{"compound": "the reaction MoF* + H* → Mo* + HF* on Mo(321)", "method": "r2SCAN+rVV10//rev-vdW-DF2", "remark": "the same calculation in rev-vdW-DF2 missed its lab check", "activation energy relative to the separately adsorbed reactants [eV]": 2.37}
{"compound": "reaction Ru(EtCp)2* + H* → Ru(EtCp)* + EtCpH* on Ru(0001) precovered with 5.0 H per nm²", "system": "1.59 nm² cell, EtCpH: 1-ethylcyclopentadiene", "method": "optB88-vdW//rev-vdW-DF2", "remark": "the same calculation in rev-vdW-DF2 missed its lab check on clean surfaces' barriers; the search may have missed a lower arrangement of the layer; only an estimate, as no saddle converged", "activation energy relative to the separately adsorbed reactants [eV]": 1.94}